Simulation summary

RhCr₅ in P4/mmm, No. 123 / r²SCAN / states at the Fermi level per eV per atom of its element (Cr 3d) 0.51 / states at the Fermi level per eV per atom of its element (Rh 4d) 1.20
SnNaCsBr₆ in P312, No. 149 / r2SCAN+rVV10 / hole mass (in the ab plane) 15 m_e / hole mass (along c) 25 m_e
Ba4YMn3O12 in R-3m / r2SCAN+U / largest spin moment within a sphere 2.54 μB
Al₄Cu₂La₃ in C2/m, No. 12 / r²SCAN / permittivity at 633 nm (ε1) -4.0 / permittivity at 633 nm (ε2) 20
NaAt·2H2O in P-1 / r2SCAN+rVV10 shifted to the HSE06 gap / onset of direct absorption at 1 per μm 4.09 eV / calculated onset above band gap 0.10 eV / onset of direct absorption at 10 per μm 4.82 eV / direct absorption at 589 nm 0.00 per μm / efficiency of an ideal solar cell 0.5 μm thick by direct absorption 0.0 %
Zr2Cu2In in P4/mbm / r²SCAN / plasma frequency 2.49 eV / rms Fermi velocity 2.67 ×10⁵ m/s / resistivity times mean free path 23.3 ×10⁻¹⁶ Ω m² / lowest plasma frequency 1.97 eV / highest plasma frequency 3.28 eV / resistivity times mean free path along best axis 13.2 ×10⁻¹⁶ Ω m²
InMnLi₂S₄ in P2/m, No. 10 / r²SCAN / calculated band gap 0.0 eV
HfZnCl₆ in P-31c, No. 163 / r2SCAN+rVV10 / mean Bader charge (Zn) 1.24 e / mean Bader charge (Hf) 2.50 e / mean Bader charge (Cl) -0.62 e
SnCeLi₂Cl₈ in P-1, No. 2 / r2SCAN+rVV10 shifted to the HSE06 gap / refractive index at 589 nm (at 3° from c) 0.19 / refractive index at 589 nm (at 17° from a) 1.62 / refractive index at 589 nm (at 34° from b) 1.91
PuLi₂K₂S₄ in C2/m, No. 12 / r²SCAN / field gradient Vzz (K) -0.67 ×10²¹ V/m² / field gradient's asymmetry (K) 0.23 / quadrupole coupling size (K) 0.981 MHz / highest NQR line (K) 0.495 MHz / field gradient Vzz (Li) -0.034 ×10²¹ V/m² / field gradient's asymmetry (Li) 0.64
EuB₁₂H₁₂ in P31c, No. 159 / r²SCAN / nearest neighbours (B–H) 1.19 Å / nearest neighbours (Eu–H) 2.55 Å
CsNa2LiH4 in Cmcm / r²SCAN / distance to the next valence band 0.14 eV